Calculated properties

crystal	symmetry	case	theory	result
tetragonal La$_3$Zn$_2$Sn	P4/mmm	-	optB88-vdW	electronic DOS in a window of about ±0.2 eV centered on the Fermi energy 0.947 states/eV per atom
monoclinic CaGe$_3$S$_4$	Pm	(010) biaxial strain, ε = -2.4%	BEEF-vdW	average volume per atom 22.1 Å^3/atom
monoclinic Sr$_4$TeSI$_2$	P2/m	-	DFT (r2SCAN)	⟨d⟩ from the Sr site to its 6 NNs 3.274 angstrom
Ta6AlSi	Pm-3	-	hybrid DFT (HSE06)	calculated VBM–CBM gap 0.00 eV